[r2SCAN on HSE06 geometries] Hf1 O4 Zr1 in Pc, #7, Al replacing Zr adjacent to N replacing O, polar orthorhombic phase, Hf and Zr in alternate (001) planes, charge +3, spin 1/2, on the O site with 1 Hf and 2 Zr at a mean 2.11 Å, about C1 symmetry, nucleus: Zr with 7 O at 2.09 to 2.30 Å, 3.01 Å from the atom with the most spin (remark: the isotropic part is numerically unsure by about 3 MHz; the isotropic part lacks core polarization; in a test radical the isotropic part was over 25% off the all-electron value): isotropic ⁹¹Zr hyperfine coupling a = -3.61 MHz
[r2SCAN on HSE06 geometries] monoclinic ZrO2 in P21/c, #14, Ga replacing Zr adjacent to an O vacancy, charge -2, spin 1/2, on the O site with 3 Zr at a mean 2.09 Å, about C1 symmetry, nucleus: Zr with 7 O at 2.04 to 2.27 Å, 3.46 Å from the atom with the most spin (remark: hardly checked against measurements for such a metal; much of the isotropic part may be the PAW potential's error; the isotropic part is numerically unsure by about 3 MHz; the orbital term is left out, and may be large; the isotropic part lacks core polarization; in a test radical the isotropic part was over 25% off the all-electron value): isotropic ⁹¹Zr hyperfine coupling a = -8.94 MHz